DFT results

compound, space group, system, functional, remark, result
HfPdGe, "P21/m, No. 11", "relaxed using the r2SCAN functional, b the shortest axis and c the longest", hybrid DFT (HSE06), -, resistivity-mean free path product ρλ in the constant-λ approximation (from the orientationally averaged conductivity) 54.6 ×10⁻¹⁶ Ω m²
NiPdTe, "Pnma, No. 62", "crystal structure from r²SCAN, cell edges b, c, a in order of increasing length", r2SCAN with spin–orbit coupling, -, a-axis ρ₀λ figure of merit in the constant-mean-free-path approximation 23.3 ×10⁻¹⁶ Ω m²; ρ₀λ product along b (constant mean free path approximation) 12.4 ×10⁻¹⁶ Ω m²; c-axis ρ₀λ figure of merit in the constant-mean-free-path approximation 19.4 ×10⁻¹⁶ Ω m²; resistivity-mean free path product ρλ in the constant-λ approximation (from the orientationally averaged conductivity) 17.2 ×10⁻¹⁶ Ω m²
Li2PtSb, "F-43m, No. 216", r2SCAN-relaxed structure, LAK, -, ρλ at constant λ 11.7 ×10⁻¹⁶ Ω m²
Y3Ni7B2, "P63/mmc, No. 194", r2SCAN-relaxed structure, r2SCAN with spin–orbit coupling, -, a-axis ρ₀λ figure of merit in the constant-mean-free-path approximation 21.1 ×10⁻¹⁶ Ω m²; c-axis ρ₀λ figure of merit in the constant-mean-free-path approximation 18.2 ×10⁻¹⁶ Ω m²; resistivity-mean free path product ρλ in the constant-λ approximation (from the orientationally averaged conductivity) 20.0 ×10⁻¹⁶ Ω m²
Li2PdIn, "F-43m, No. 216", -, LAK, not checked against measurements, ρλ at constant λ 8.94 ×10⁻¹⁶ Ω m²
MgZn2-type Cu2Cd, -, r2SCAN-relaxed structure, LAK, -, a-axis ρ₀λ figure of merit in the constant-mean-free-path approximation 9.09 ×10⁻¹⁶ Ω m²; c-axis ρ₀λ figure of merit in the constant-mean-free-path approximation 11.0 ×10⁻¹⁶ Ω m²; resistivity-mean free path product ρλ in the constant-λ approximation (from the orientationally averaged conductivity) 9.65 ×10⁻¹⁶ Ω m²
HfOsSi, "P-62m, No. 189", -, r2SCAN with spin–orbit coupling, not checked against measurements; the phonons aren't converged; the lattice has imaginary phonons at 295 K in one or more functionals, a-axis ρ₀λ figure of merit in the constant-mean-free-path approximation 37.3 ×10⁻¹⁶ Ω m²; c-axis ρ₀λ figure of merit in the constant-mean-free-path approximation 6.75 ×10⁻¹⁶ Ω m²; ρλ averaged over directions at constant λ 14.9 ×10⁻¹⁶ Ω m²
molybdenum digermanide (MoGe2), "Pnma, No. 62", "relaxed using the r2SCAN functional, b the shortest axis and c the longest", LAK, -, a-axis ρ₀λ figure of merit in the constant-mean-free-path approximation 124 ×10⁻¹⁶ Ω m²; ρ₀λ product along b (constant mean free path approximation) 123 ×10⁻¹⁶ Ω m²; c-axis ρ₀λ figure of merit in the constant-mean-free-path approximation 131 ×10⁻¹⁶ Ω m²; resistivity-mean free path product ρλ in the constant-λ approximation (from the orientationally averaged conductivity) 126 ×10⁻¹⁶ Ω m²
Zr2Al, "I4/mcm, No. 140", -, DFT (PBEsol), not checked against measurements, a-axis ρ₀λ figure of merit in the constant-mean-free-path approximation 14.4 ×10⁻¹⁶ Ω m²; c-axis ρ₀λ figure of merit in the constant-mean-free-path approximation 9.16 ×10⁻¹⁶ Ω m²; ρλ averaged over directions at constant λ 12.1 ×10⁻¹⁶ Ω m²
B2 ScCu, "Pm-3m, No. 221", -, hybrid DFT (HSE06), not checked against measurements, ρλ at constant λ 9.00 ×10⁻¹⁶ Ω m²
copper disulfide (CuS2), "Pnnm, No. 58", -, TASK, not checked against measurements, a-axis ρ₀λ figure of merit in the constant-mean-free-path approximation 9.52 ×10⁻¹⁶ Ω m²; ρ₀λ product along b (constant mean free path approximation) 15.1 ×10⁻¹⁶ Ω m²; c-axis ρ₀λ figure of merit in the constant-mean-free-path approximation 13.6 ×10⁻¹⁶ Ω m²; ρλ averaged over directions at constant λ 12.2 ×10⁻¹⁶ Ω m²
Y5Ni2Bi, "I4/mcm, No. 140", r2SCAN-relaxed structure, hybrid DFT (HSE06), -, a-axis ρ₀λ figure of merit in the constant-mean-free-path approximation 32.0 ×10⁻¹⁶ Ω m²; c-axis ρ₀λ figure of merit in the constant-mean-free-path approximation 32.7 ×10⁻¹⁶ Ω m²; resistivity-mean free path product ρλ in the constant-λ approximation (from the orientationally averaged conductivity) 32.3 ×10⁻¹⁶ Ω m²
HfRh, "Pm-3m, No. 221", r2SCAN-relaxed structure, DFT (PBEsol), the lattice has imaginary phonons at 295 K in one or more functionals, ρλ at constant λ 6.16 ×10⁻¹⁶ Ω m²
Zr6CoAs2, "P-62m, No. 189", r2SCAN-relaxed structure, LAK, -, a-axis ρ₀λ figure of merit in the constant-mean-free-path approximation 38.3 ×10⁻¹⁶ Ω m²; c-axis ρ₀λ figure of merit in the constant-mean-free-path approximation 7.32 ×10⁻¹⁶ Ω m²; resistivity-mean free path product ρλ in the constant-λ approximation (from the orientationally averaged conductivity) 15.9 ×10⁻¹⁶ Ω m²
PtSbSe, "P213, No. 198", r2SCAN-relaxed structure, DFT (r2SCAN), -, ρλ at constant λ 21.5 ×10⁻¹⁶ Ω m²
Zr2Ni2Sn, "P4/mbm, No. 127", -, DFT (PBEsol), not checked against measurements; the phonons aren't converged; the lattice has imaginary phonons at 295 K in one or more functionals, a-axis ρ₀λ figure of merit in the constant-mean-free-path approximation 28.8 ×10⁻¹⁶ Ω m²; c-axis ρ₀λ figure of merit in the constant-mean-free-path approximation 8.28 ×10⁻¹⁶ Ω m²; ρλ averaged over directions at constant λ 15.8 ×10⁻¹⁶ Ω m²